Formula  Space group  Method  Absorption of a small sphere in water (400 to 700 nm) [μm²/μm³]  Absorption of a small sphere in water (700 to 1350 nm) [μm²/μm³]
La5SbSe4  I4/mmm  r²SCAN+rVV10  20  24
Zn2Ir2BaB  P4/mmm  r2SCAN  12  5.7
HfAl2Sr3O9  P-3m1  r2SCAN  3.7  28
RuNaO2  C2/m  r2SCAN  5.3  11
GaZn3Ca2  Cm  r2SCAN  20  4.6
La12Rh6Sn  Im-3  r2SCAN  17  4.6
Y3Se2S  Immm  r2SCAN  54  5.0
In3PdBa2  Cm  r2SCAN  20  5.9
AlIrTi2  F-43m  r2SCAN  9.4  1.3
ZnCuNi2Sc4  R-3m  r2SCAN  20  12
InGd  Pmmm  r2SCAN  16  6.8
InPd5LaP2  P4/mmm  r2SCAN  21  5.7